DFT results

At the GGA-PBEsol level, a freestanding sheet of As3SbSe3Te3 (remark: doubtful) shows an ionisation energy of 5.38 eV. According to GGA-PBE, rhombohedral ordered Cd0.5Hg0.5S0.5Se0.5 (space group R3m) has a V/N of 28.4 Å³/atom. According to PBE+D3(BJ), a neutral tellurium-on-molybdenum antisite in trigonal MoVS2Te2 (space group P3m1) (24-site supercell) has an avg. 1NN radial relaxation around the defect (+ outward, − inward) of 0.220 Å and a maximum host-atom displacement of 0.305 Å. According to revTPSS, the (11-20) surface of rhombohedral ordered AlP0.2As0.6Sb0.2 (space group R3m) (film thickness 8.1 Å) (remark: doubtful: it includes the strain energy of another functional's geometry) has a specific surface energy of 0.66 J/m^2.